| formula | case | functional | remark | energy referenced to the polar Pca21 structure [meV per formula unit] |
|---|---|---|---|---|
| antipolar HfO2 (orthorhombic, Pbca, No. 61) with site occupancies of 12.5% Sc (cation) and 6.25% F (anion) | stress-free, one quasi-random Hf28Sc4O60F4 cell | DFT (PBEsol) | not checked against measurements | -12.9 |